Calculated properties

r2SCAN meta-GGA gives LaCu2AlSn (P4/nmm) a plasma frequency ωp of 4.73 eV, a root-mean-square Fermi velocity of 6.56 ×10⁵ m/s, a bulk resistivity × electron mean free path of 15.4 ×10⁻¹⁶ Ω m², a minimum unscreened plasma frequency of 4.17 eV, a Drude plasma energy (maximum over directions) of 4.98 eV and a ρλ product along the best axis of 13.6 ×10⁻¹⁶ Ω m².

r2SCAN meta-GGA gives Mg2Ru2Ga (P4/mbm) a plasma frequency ωp of 3.18 eV, a root-mean-square Fermi velocity of 3.37 ×10⁵ m/s, a bulk resistivity × electron mean free path of 19.7 ×10⁻¹⁶ Ω m², a minimum unscreened plasma frequency of 2.86 eV, a Drude plasma energy (maximum over directions) of 3.75 eV and a ρλ product along the best axis of 14.8 ×10⁻¹⁶ Ω m².

r2SCAN meta-GGA gives Ti2PdPt3 (Cmmm) a plasma frequency ωp of 3.51 eV, a root-mean-square Fermi velocity of 3.65 ×10⁵ m/s, a bulk resistivity × electron mean free path of 17.2 ×10⁻¹⁶ Ω m², a minimum unscreened plasma frequency of 3.00 eV, a Drude plasma energy (maximum over directions) of 4.20 eV and a ρλ product along the best axis of 12.3 ×10⁻¹⁶ Ω m².

r2SCAN meta-GGA gives Ba2ScMg3Sn4 (P-4m2) a plasma frequency ωp of 3.90 eV, a root-mean-square Fermi velocity of 7.46 ×10⁵ m/s, a bulk resistivity × electron mean free path of 31.3 ×10⁻¹⁶ Ω m², a minimum unscreened plasma frequency of 1.12 eV, a Drude plasma energy (maximum over directions) of 4.72 eV and a ρλ product along the best axis of 23.2 ×10⁻¹⁶ Ω m².